Task: estimate the PBEsol result for aluminum tetraoxycarbide (Cmc2₁, orthorhombic) (+2.25% [010]/[100] shear strain).
Answer: absorption edge at α = 10 μm⁻¹ 5.033 eV, reflectance at 589 nm 9.937 %, n at 589 nm 1.921, extinction coefficient at 589 nm 0.000, n at 193 nm 2.365 and extinction coefficient at 193 nm 0.790
As measured, unstrained Al4CO4 (orthorhombic) has a refractive index of 1.985 (at 589 nm, least principal value).

Task: estimate the PBEsol result for antifluorite magnesium germanide.
Answer: absorption edge at α = 10 μm⁻¹ 1.718 eV, reflectance at 589 nm 52.40 %, n at 589 nm 5.846, extinction coefficient at 589 nm 1.503, n at 193 nm 0.429 and extinction coefficient at 193 nm 2.108
In experiments on Mg2Ge (Fm-3m), the refractive index is 3.73.